DFT results

Within r²SCAN, tetragonal Ba3SrAl2Nb2O12 [#107] is found to have a crystallographic density D_x of 6.104 g/cm3, a mean nearest-neighbour (NN) spacing of 2.120 Å, an a of 5.647 Å, a lattice constant c of 15.89 Å, a mean nearest-neighbour (NN) distance of strontium for a coordination number of 12 of 2.807 Å and a mean nearest-neighbour (NN) distance of barium for a coordination number of 12 of 2.830 Å. Within LDA, MnFeTe2 [P-4m2] is found to have a cell volume per atom of 20.8 Å³/atom. A tantalum dopant on a tungsten site in double perovskite Ba2MgWO6 [#225] (1 out of 4) was studied in GGA-PBEsol (remark: doubtful: it includes the strain energy of another functional's geometry), where its ΔE_sub equals 0.04 eV. Within r²SCAN, a phosphorus dopant on a sulfur site in orthorhombic CdMgSSe [#25] (1 out of 8) is found to have a net magnetic moment of the simulation cell (spin only) of 1 μ_B and a largest atomic spin magnetic moment of 0.384 μ_B. A (100) slab of orthorhombic TiNiGe2 [#31] (film thickness 7.7 Å) was studied in GGA-PBEsol, where its work function equals 4.36 eV. Within GGA-PBEsol, a neutral chlorine-site vacancy (site 2 of 2) in monoclinic Na3Li3Cl4I2 [#10] (vs. pure elements, 24 atoms/cell) is found to have an E_form of 4.43 eV. The (100) surface of PtNiAl2 [I4/mmm] (8.3 Å film) was studied in LDA, where its density of electronic states g(E) within roughly 0.2 eV on either side of the Fermi level equals 0.356 states/eV per atom. A (10-10) slab of 2H-AlP (film thickness 10.0 Å) was studied in HSE, where its ionization potential (IP) equals 6.18 eV. Neutral gallium on the arsenic site in GaAs (32-site supercell, μ_Ga at the Ga-rich limit) was studied in LDA (remark: doubtful: it includes the strain energy of another functional's geometry), where its E_form equals 1.36 eV. A slab model of the (0001) surface of AuAg3 (roughly 10 angstroms thick) was studied in LDA (remark: doubtful), where its density of electronic states g(E) within roughly 0.2 eV on either side of the Fermi level equals 0.162 states/eV per atom. A (010) slab of monoclinic NbWGe2Si2 [#8] (film thickness 6.6 Å) was studied in rev-vdW-DF2, where its density of electronic states g(E) within roughly 0.2 eV on either side of the Fermi level equals 0.546 states/eV per atom. Within GGA-PBE, the (11-20) surface of hexagonal LiO [P63/mmc] (6.3 Å film) is found to have a mean nearest-neighbour (NN) spacing of 1.739 Å, an extent of the slab's atomic coordinates along the surface normal of 4.885 Å and a shortest interatomic distance d_min of 1.539 Å.